Simulation summary

compound & symmetry & case & functional & remark & calculated bandgap energy [eV] & experiment \\
\hline
Y$_2$CoIr$_2$Au & C2/m & - & LDA & - & 0.00 & - \\
LiMgPtBi & F$\bar{4}$3m & - & HSE06 & - & 0.00 & - \\
ScNbBi & I4/mmm & - & MS2 & - & 0.00 & - \\
As$_4$Se$_5$ & P2$_1$/m & on the lattice of As4S5 & r2SCAN+D3(BJ) & - & 1.14 & - \\
FeCo$_3$Pt$_3$ & R3m & - & PBEsol & - & 0.00 & - \\
Mn2In & Cmcm & - & HSE06 & not the ground state; doubtful: it relaxed to a cell whose proportions differ from the given one's by over 8% & 0.00 & - \\
LiBGeS$_4$ & C2 & - & r2SCANh & - & 2.22 & - \\
Ba$_3$SrZn$_3$Br$_{14}$ & P31m & - & PBEsol & - & 2.74 & - \\
CH4N2Te & Pnma & - & OFR2 & - & 2.80 & - \\
NbMnC & P$\bar{6}$2m & on the lattice of HfMnC & r2SCAN & - & 0.00 & - \\
tetragonal PbTiO$_3$ & P4mm & - & HSE06 & - & 3.21 & - \\
MoN & Pnma & - & MS2 & - & 0.00 & MoN (hexagonal, ordered, P63mc): band gap 0 eV (a metal, no gap) \\
ordered GaOCl$_{0.5}$Br$_{0.5}$ & Pmm2 & - & QSGW & - & 5.79 & - \\
Ba2SrCdTe4 & P2/m, no. 10 & - & HSE06 & - & 1.57 & - \\
Co$_2$HfGe$_2$ & I4/mmm & - & rVV10 & - & 0.00 & - \\
PbZn$_7$O$_8$ & P3m1 & - & r2SCAN+rVV10 & - & 1.59 & - \\
ordered Na$_{0.5}$Li$_{0.5}$Sn$_2$Cl$_5$ & I422 & - & WC & - & 2.63 & - \\
ZnHfO$_3$ & R$\bar{3}$c & - & PBE0 & - & 5.97 & - \\
Zn4SeSTe2 & Ama2 & - & EV93 & - & 1.51 & - \\
CH$_4$N$_2$Se & Pmc2$_1$ & +1.8% shear strain between [100] and [001] & LDA & - & 2.67 & - \\
C$_6$H$_2$Br$_2$N$_2$O & P2$_1$2$_1$2$_1$ & at 2 GPa & r2SCAN+D3(BJ) & - & 1.89 & - \\
Co$_5$Fe$_3$ & Cmmm & - & LDA & - & 0.00 & - \\
InTlF$_6$ & R$\bar{3}$ & - & N12-SX & - & 4.44 & - \\
LiNbOsSn & F$\bar{4}$3m & - & LDA & - & 0.27 & - \\
BaMoSe3 & P63/mmc & - & HSE12s & - & 0.00 & - \\
Ga$_2$B$_2$P$_3$Sb & R3m & - & HSE06 & - & 1.29 & - \\
C$_2$ClNO & P$\bar{1}$ & - & HSE06+D3 & - & 5.13 & - \\
V$_2$Os & P$\bar{3}$m1 & - & SOGGA11 & - & 0.00 & - \\
Cs2Rb2HgSb2 & R-3m & - & RS-DDH & - & 1.60 & - \\
Ca$_2$OsBiO$_6$ & R$\bar{3}$ & -3% biaxial strain in the (0001) plane, other dimensions held & LMBJ & - & 1.60 & - \\
C30H20 & P-1 & at 1 GPa & AK13 & - & 1.63 & - \\
Sc5RuAu4 & P4/mmm & - & PBEsol & - & 0.00 & - \\